At the r2SCAN meta-GGA level, fluorine substituting for oxygen in amorphous InGaZnO4 with a low density of 5.53 g/cm³ (charge +1, as a fluoride ion, with F bonded to Zn at 2.01 Å, In at 2.17 Å) (remark: a learned potential made the glass) shows a highest harmonic vibrational frequency of the defect atoms (host fixed) of 355 1/cm and a net Bader charge of that fluorine atom of -0.79 e.